First-principles data

compound  system  method  remark  electric quadrupole coupling constant C_Q of the O-17 nucleus [MHz]
amorphous InGaZnO4 (cooled at 270 K/ps)  O atom (bonded to 1 In, 2 Ga and 1 Zn; 2.68 Å from the defect) at an O vacancy holding two H (charge +2; as one H on metal and a hydroxyl; the missing O was bonded to 2 In and 2 Zn; nearest metals Zn at 1.7 Å, Zn at 1.9 Å, In at 2.9 Å, In at 3.4 Å and Ga at 3.5 Å)  HSE06 on r2SCAN geometries  such values missed their lab check; a learned potential made the glass; includes a lasting rearrangement of the glass  2.97